Calculated properties

With SCAN+rVV10, we obtain for a silicon-on-gallium substitution (site 1 of 3) in In3Ga3Al2Sb8 (#8) (1 in 9) (remark: doubtful: it includes the strain energy of another functional's geometry) an energy of substitution of 1.21 eV.